Simulation summary

Within optB88-vdW//rev-vdW-DF2, the reaction CH2CHC* + O* → CHCHC* + OH* on Ir(111) (remark: the same calculation in rev-vdW-DF2 missed its lab check) is found to have an activation barrier from reactants adsorbed at infinite separation of 1.45 eV.

Within RPBE//rev-vdW-DF2, the reaction CCHCCHO* + O* → CCHCCO* + OH* on the Ru(10-11) surface is found to have an activation barrier from reactants adsorbed at infinite separation of 1.96 eV.

Within RPBE//rev-vdW-DF2, the reaction MoHF4* + H* → MoF4* + H2* on the Mo(110) surface (remark: only an estimate, as no saddle converged) is found to have an activation barrier from reactants adsorbed at infinite separation of 2.01 eV.

Within rev-vdW-DF2, the reaction Rh(acac)3* + O* → Rh(acac)2* + CH3C(O)2CHC(CH3)O* on Rh(111) precovered with 5.1 O per nm² (1.57 nm² cell, acac: acetylacetonate) (remark: this method missed its lab check on clean surfaces' barriers; the barrier may be too low, as DFT didn't follow the whole path; DFT didn't follow the whole path) is found to have an activation barrier from reactants adsorbed at infinite separation of 1.75 eV.